Task: estimate the HSE06 on r2SCAN geometries result for an O atom (neighbours Ga at 1.90 Å (which has 4 O), In at 2.13 Å (5 O), In at 2.14 Å (5 O); 2.67 Å from the defect) at an O vacancy (charge 0; the missing O was bonded to 1 In, 1 Ga and 1 Zn; nearest metals In at 1.8 Å, Zn at 1.9 Å, Ga at 2.3 Å, In at 2.9 Å and In at 3.5 Å) in amorphous InGaZnO4 (a-InGaZnO4) (remark: such values missed their lab check; a learned potential made the glass).
Answer: oxygen-17 quadrupolar coupling C_Q 3.55 MHz and quadrupole asymmetry parameter η 0.62